[rev-vdW-DF2] (CH3)3CNH2* → CH3C(CH2)(CH3)NH2* + H* on EtCp-precovered Rh(111) (1.9 EtCp/nm²), 1.57 nm² of surface per periodic cell (remark: this method missed its lab check on clean surfaces' barriers): forward barrier Ea,fwd, referenced to the adsorbed reactant = 0.84 eV
[RPBE//rev-vdW-DF2] reaction Ir(EtCp)(cod)* → Ir(EtCp)* + cod* on Ir(111) precovered with 0.6 (EtCp) per nm², 1.61 nm² cell, cod: 1,5-cyclooctadiene (remark: a lower path, on which other bonds change too, may exist; DFT didn't follow the whole path; the reactant is unbound in this method, so this means little): forward barrier Ea,fwd, referenced to the adsorbed reactant = 1.77 eV